According to r2SCAN, Cs2BaTe2O8 in Cm has a magnetic moment of 0.0 μB/atom. At the r2SCAN level, Pt3C in C2/m (spin polarization neglected) shows a computed band gap of 0.0 eV. At the r2SCAN level, the (110) surface of GdRuO4 in Pca21 shows an ionization potential of 5.7 eV. According to r2SCAN+rVV10, Ag2Be2SnS5 in P1 has a volume of 19 Å³/atom. According to r2SCAN+rVV10, the (100) facet of needle-like SrHfSe3 has an ionization potential of 6.0 eV. According to r2SCAN, DyMn2Co3 in P6/mmm (remark: 4f moments left out) has a largest atomic moment of 3.35 μB, a magnetisation of 1.46 T, a size of the spin polarisation at Fermi level of 50 % and a lead of parallel spins over the best other order of 92 meV per magnetic atom. According to r2SCAN, the (10-14) facet of YCoSi2 in R-3m (spin polarization neglected) has a work function of 4.3 eV. At the r2SCAN level, MoRh2Cu in Cmcm shows a density of 11.15 g/cm³, an energy above competing phases of 89 meV/atom, a cohesive energy of 5.20 eV/atom and a states at Fermi level of 0.45 per eV per atom.